Computed values

formula  symmetry  case  functional  remark  result  experiment
orthorhombic LiAlSeBr<sub>2</sub>  C222<sub>1</sub>  -  G0W0@r2SCAN  -  calculated difference between the direct and fundamental G0W0 band gaps without excitonic effects 0.04 eV  -
monoclinic K<sub>4</sub>(B<sub>3</sub>H<sub>8</sub>)<sub>2</sub>(B<sub>12</sub>H<sub>12</sub>)  C2/m  -  DFT (r2SCAN)  -  cell volume per atom 10.7 Å^3/atom  -
orthorhombic rubidium copper trichloride (RbCuCl<sub>3</sub>)  Pbcn  -  r2SCAN+rVV10  -  ρ 3.44 g cm⁻³; ΔE vs. competing phases 16 meV/atom; cohesive energy E<sub>c</sub> 3.22 eV per atom  -
VF2  Pa-3  -  a test of r2SCAN+U's magnetic order (no splitting calculated)  -  mean altermagnetic spin-splitting energy calculated with the HSE06 hybrid functional 0.000 eV  -
monoclinic Li<sub>2</sub>Pb<sub>2</sub>S<sub>3</sub>  C2/c  -  hybrid DFT (HSE06)  -  calculated electronic band gap 1.51 eV  -
tetragonal Sc<sub>2</sub>Pd<sub>2</sub>In  P4/mbm  -  the RPA on formation and cohesion (on PBEsol's orbitals)  -  RPA cohesive energy 4.20 eV per atom  -
Pr2SiO5  P21/c  -  hybrid DFT (HSE06)  4f levels left out  calculated E<sub>g</sub> (direct) 6.35 eV  -
monoclinic antimony pentoxide (Sb<sub>2</sub>O<sub>5</sub>)  C2/c  ISPIN = 1  r2SCAN+U  -  ρ 6.65 g cm⁻³  Sb2O5 (C2/c): density 6.7 g/cm³
rhombohedral MoTc<sub>2</sub>N<sub>2</sub>  R3m  -  DFT (r2SCAN)  -  bulk elastic modulus 352 GPa  -
tetragonal ordered Na<sub>0.5</sub>Li<sub>1.5</sub>PtBi  I-42d  -  DFT (r2SCAN)  -  total magnetic moment per atom 0.00 Bohr magnetons per atom  -
rhombohedral KAgBi<sub>2</sub>Te<sub>4</sub>  R-3m  -  r2SCAN+rVV10  -  E<sub>f</sub> -0.45 eV per atom  -
tetragonal K<sub>2</sub>Mn<sub>3</sub>CuP<sub>3</sub>  P4/nmm  -  DFT (r2SCAN)  -  cell volume per atom 19.9 Å^3/atom  -
monoclinic Er<sub>4</sub>Sc<sub>2</sub>O<sub>9</sub>  C2/m  -  DFT (r2SCAN)  -  ρ 8.00 g cm⁻³; ΔE vs. competing phases 28 meV/atom  -
hexagonal UPdSb  P6<sub>3</sub>mc  -  r2SCAN+rVV10  -  E<sub>f</sub> -0.73 eV per atom  -
monoclinic Mn<sub>2</sub>F<sub>5</sub>  C2/m  -  r2SCAN+U  -  ρ 3.28 g cm⁻³; ΔE vs. competing phases 9 meV/atom  Mn2F5 (phase not stated): density 3.86 g/cm³ (powder, directly measured, not X-ray)
KPb3(B3O6)(SO4)2  P3  -  r2SCAN+rVV10  -  total magnetic moment per atom 0.00 Bohr magnetons per atom  -
tetragonal Cs<sub>2</sub>PdBr<sub>4</sub>Cl<sub>2</sub>  I4/mmm  -  DFT (r2SCAN)  -  ρ 4.22 g cm⁻³; ΔE vs. competing phases 2 meV/atom; cohesive energy E<sub>c</sub> 2.76 eV per atom  -
Fe3O5  P-1  -  r2SCAN+U  -  cell volume per atom 10.3 Å^3/atom  -
hexagonal LaHTe  P-6m2  -  DFT (PBE)  -  cell volume per atom 23.0 Å^3/atom  -
monoclinic CsRb<sub>2</sub>YBr<sub>6</sub>  C2/c  -  r2SCAN+rVV10  -  cell volume per atom 39.6 Å^3/atom  -
orthorhombic Lu<sub>5</sub>IrPb<sub>2</sub>  Cmcm  -  DFT (r2SCAN)  -  cell volume per atom 25.3 Å^3/atom  -
CeNi2As2  P4/nmm  -  DFT (r2SCAN)  -  total magnetic moment per atom 0.00 Bohr magnetons per atom  -
tetragonal holmium oxybromide (HoOBr)  P4/nmm  -  DFT (PBE)  -  ρ 6.25 g cm⁻³; ΔE vs. competing phases -66 meV/atom  -
monoclinic Li<sub>2</sub>HfV<sub>2</sub>O<sub>5</sub>  C2/c  -  DFT (r2SCAN)  -  site magnetic moment (max.) 2.02 μ_B; μ_0M_s 0.00 T; energy of the lowest non-ferromagnetic order relative to the ferromagnetic state -304 meV per magnetic atom  -